First-principles data

We ran MACE-MPA-0 (machine-learned potential) on Ru3Co2Ni2 in R-3m, no. 166 and found that its lowest optical phonon at the zone centre (negative if imaginary) is 64.84 cm⁻¹.

We ran HSE06 on Ti2HfIr2CoAl2 in P-4m2, no. 115 and found that its calculated band gap is 0.00 eV.

When the (111) surface of Cr in Pm-3n (4.2 Å film) is calculated with r2SCAN (remark: doubtful), the magnetic moment is 1.31 μB/atom.

We ran PET-OMat-S (machine-learned potential) on Si replacing As (site 2 of 2) in Ba2GeAs2 in P21/c, no. 14 (1 out of 16) and found that its substitution energy is 1.68 eV.

When a (110)-oriented surface of Ni5Ge in Cmme, no. 67 (film thickness 4.0 Å) is calculated with HSEsol (remark: doubtful), the work function is 4.65 eV.

We ran HSE06 on a (110) film of Rh4Pt5 (about 12 Å thick ({100} on the underlying cubic axes), with Ir for the outermost Pt) and found that its work function is 5.69 eV.

When C replacing P (site 1 of 2) in In2NP in P3m1, no. 156 (1 out of 8) is calculated with HSE06 (remark: doubtful: it includes the strain energy of another functional's geometry), the substitution energy is 2.79 eV.

We ran r2SCAN+D3(BJ)+SOC on a sheet of Bi2Sb2S3Te3 in Pm (1 layer) and found that its calculated band gap is 0.42 eV.

We ran PBEsol on neodymium ditelluride in P4/nmm, no. 129 and found that its calculated band gap is 0.00 eV. As measured, NdTe2 (P4/nmm) has a band gap of 0.48 eV.

When a neutral vacancy on the Mn sublattice in Mn2Ni5Si in Pbam, no. 55 (supercell size: 32 atoms) is calculated with PBEsol, the density of states within about 0.4 eV of the Fermi level is 0.595 states/eV per atom, the spin polarisation near the Fermi level is 8.58 %, the net spin moment of the cell is 32.47 μB and the largest spin moment on one atom is 3.306 μB.

We ran PBEsol on a neutral Fe-on-Rh antisite defect in RhFeNi2O6 in R3, no. 146 (supercell size: 40 atoms) (remark: doubtful) and found that its net spin moment of the cell is 9 μB and its largest spin moment on one atom is 1.443 μB.

We ran PBEsol+DMFT on a (001)-oriented surface of Ta5Mo2 in I4/mmm, no. 139 (film thickness 11.4 Å) and found that its largest lasting moment of a d shell in the paramagnet is 0.023 μB, its largest instantaneous moment of a d shell is 1.722 μB and its mass enhancement of the quasiparticles is 1.021.